Computed values

compound, symmetry, case, method, remark, "relative resistivity change in a transverse magnetic field (orbital effect, averaged over three axes, B times mean free path of 100 T nm) [%]", "relative resistivity change in a transverse magnetic field (orbital effect, averaged over three axes, B times mean free path of 1000 T nm) [%]", three-axis-averaged longitudinal orbital magnetoresistance at Bλ = 100 T·nm [%], three-axis-averaged longitudinal orbital magnetoresistance at Bλ = 1000 T·nm [%]
intermetallic SrZn5, No. 191, after r2SCAN structural relaxation, LAK + Boltzmann transport with a constant mean free path, not checked against measurements, 2.6, 58, 1.0, 17
intermetallic Ta3Ga2, No. 127, after r2SCAN structural relaxation, LAK + Boltzmann transport with a constant mean free path, not checked against measurements, 1.2, 36, 0.30, 6.9
yttrium platinum germanide (YPtGe), No. 62, "r2SCAN-relaxed structure, b < a < c", r2SCAN + Boltzmann transport with a constant mean free path, not checked against measurements, 2.3, 50, 1.3, 24
scandium nickel arsenide (ScNi4As2), No. 136, after r2SCAN structural relaxation, r2SCAN + Boltzmann transport with a constant mean free path, not checked against measurements, 2.9, 54, 1.5, 19
intermetallic Pd2PbBi, No. 36, "r2SCAN-relaxed structure, b < a < c", r2SCAN + Boltzmann transport with a constant mean free path, not checked against measurements, 3.6, 64, 1.5, 23
ruthenium boride (Ru7B3), No. 186, after r2SCAN structural relaxation, r2SCAN + SOC + Boltzmann transport with a constant mean free path, not checked against measurements, 4.1, 76, 1.6, 22
indium tantalum sulfide (InTaS2), No. 187, after r2SCAN structural relaxation, LAK + Boltzmann transport with a constant mean free path, not checked against measurements, 1.1, 32, 0.33, 6.1
PtSn4-type IrSn4, -, "r²SCAN geometry, c < a < b setting", HSE06 + Boltzmann transport with a constant mean free path, not checked against measurements, 2.9, 57, 1.5, 22